First-principles data

| Formula | Theory | Density [g/cm³] | Number density [atoms/nm³] | Mean coordination of the cations |
|---|---|---|---|---|
| amorphous Al57Y36Si7 oxide | a learned potential | 3.819 | 78.88 | 5.106 |